{"formula": "the reaction Co(CH3NC(CH3)NCH2)(Me-amd)* → Co(Me-amd)* + CH3NC(CH3)NCH2* on Co(0001)", "case": "Me-amd: N,N'-dimethylacetamidinate", "xc": "r²SCAN+rVV10//rev-vdW-DF2", "remark": "the same calculation in rev-vdW-DF2 missed its lab check; its magnetic state may differ from rev-vdW-DF2's", "reaction barrier measured from the adsorbed reactant [eV]": 0.50}
{"formula": "surface reaction cyclo[C(C)CCHCHCHCH](a) → CCHCHCHCHCC(a) on the Mo(110) facet", "xc": "RPBE//rev-vdW-DF2", "reaction barrier measured from the adsorbed reactant [eV]": 0.92}
{"formula": "the reaction SiCl2OH* → SiCl2* + OH* on Mo/Si-terminated tetragonal MoSi2(110)", "xc": "r²SCAN+rVV10//rev-vdW-DF2", "remark": "the same calculation in rev-vdW-DF2 missed its lab check", "reaction barrier measured from the adsorbed reactant [eV]": 0.61}
{"formula": "MoF4_ads → MoF3_ads + F_ads on silicon-terminated Mo3Si(110)", "xc": "RPBE//rev-vdW-DF2", "remark": "a bond is so stretched that an adsorbate may be little more than its pieces", "reaction barrier measured from the adsorbed reactant [eV]": 0.16}
{"formula": "IrH(CO)3* → IrH(CO)2* + CO* on Ir(111)", "xc": "optB88-vdW//rev-vdW-DF2", "remark": "the same calculation in rev-vdW-DF2 missed its lab check", "reaction barrier measured from the adsorbed reactant [eV]": 0.00}
{"formula": "reaction (Cp)* → CHCHCHCHCH* on Rh(111) precovered with 3.0 I per nm²", "case": "1.01 nm² cell", "xc": "rev-vdW-DF2", "remark": "this method missed its lab check on clean surfaces' barriers", "reaction barrier measured from the adsorbed reactant [eV]": 1.24, "reverse activation barrier from the adsorbed product [eV]": 0.75, "ΔE_a,app (covered − clean), with gas-phase reference states [eV]": 0.26}
{"formula": "TiCl2_ads → TiCl_ads + Cl_ads on aluminum-terminated Al3Ti(110)", "xc": "RPBE//rev-vdW-DF2", "reaction barrier measured from the adsorbed reactant [eV]": 0.66}
{"formula": "C–H bond cleavage in adsorbed cyclopentadiene to give adsorbed Cp and H on Al/Sc-terminated Al3Sc(111)", "xc": "rev-vdW-DF2", "remark": "this method missed its lab check", "reaction barrier measured from the adsorbed reactant [eV]": 0.33, "transition-state energy relative to the gas-phase reactant [eV]": -0.90}
{"formula": "BHOC(CH3)(CHC(CH3)(O))* → BOC(CH3)(CHC(CH3)(O))* + H* on Ru(0001)", "xc": "rev-vdW-DF2", "remark": "this method missed its lab check", "reaction barrier measured from the adsorbed reactant [eV]": 0.33}
{"formula": "splitting of surface-bound NO into adsorbed nitrogen and oxygen atoms on Al/Rh-terminated RhAl(110)", "xc": "optB88-vdW//rev-vdW-DF2", "remark": "the same calculation in rev-vdW-DF2 missed its lab check", "reaction barrier measured from the adsorbed reactant [eV]": 0.29}
{"formula": "the reaction CH3OH* → CH3* + OH* on Co/Si-terminated CoSi(100)", "xc": "optB88-vdW//rev-vdW-DF2", "remark": "the same calculation in rev-vdW-DF2 missed its lab check", "reaction barrier measured from the adsorbed reactant [eV]": 1.39, "transition-state energy relative to the gas-phase reactant [eV]": 0.53}
{"formula": "reaction (Cp)* → CHCHCHCHCH* on Ni-terminated δ-Ni2Si(100) (axes b < a < c)", "xc": "r²SCAN+rVV10//rev-vdW-DF2", "remark": "the same calculation in rev-vdW-DF2 missed its lab check", "reaction barrier measured from the adsorbed reactant [eV]": 1.11}
{"formula": "surface reaction CH3NH(ads) → CH3N(ads) + H(ads) on C49-TiSi2(021) with Si termination (lattice parameters a < c < b)", "xc": "r²SCAN+rVV10//rev-vdW-DF2", "remark": "the same calculation in rev-vdW-DF2 missed its lab check", "reaction barrier measured from the adsorbed reactant [eV]": 1.24}
{"formula": "reaction cyclo[CH(SiH)CHCHCHCH]* → cyclo[CH(Si)CHCHCHCH]* + H* on Si-terminated ZrSi2(021) (axes c < a < b)", "xc": "rev-vdW-DF2", "remark": "this method missed its lab check; the barrier may be too low, as DFT didn't follow the whole path", "reaction barrier measured from the adsorbed reactant [eV]": 0.40}
{"formula": "CH3CH_ads → CH3C_ads + H_ads on silicon-terminated Mo5Si3(110)", "xc": "r²SCAN+rVV10//rev-vdW-DF2", "remark": "the same calculation in rev-vdW-DF2 missed its lab check", "reaction barrier measured from the adsorbed reactant [eV]": 0.58}
{"formula": "CHCN* → CH* + CN* on Cu(111)", "xc": "RPBE//rev-vdW-DF2", "reaction barrier measured from the adsorbed reactant [eV]": 1.38}